formula; symmetry; method; result
Y(OH)F₂; Pna2₁; DFT-PBE; calculated minimum direct band gap 6.08 eV
Cs₂SnF₆; P3̄m1; DFT-HSE06; "calculated minimum direct band gap 8.00 eV; calculated density 4.56 g/cc"
SrAg2Ta2O7; I4/mmm; DFT-HSE06; calculated minimum direct band gap 2.89 eV
cristobalite-type BPO₄; -; DFT-HSE06; calculated minimum direct band gap 9.76 eV
Bi₂TeO₆; Cmce; DFT-r2SCAN; calculated minimum direct band gap 2.05 eV
Tl₂PbO₂; Pnma; DFT-HSE06; calculated minimum direct band gap 1.24 eV
CsCu(OH)3; Cmcm; DFT-r2SCAN; calculated minimum direct band gap 1.89 eV
BaMgSi; I4₁md; DFT-HSE06; calculated minimum direct band gap 0.31 eV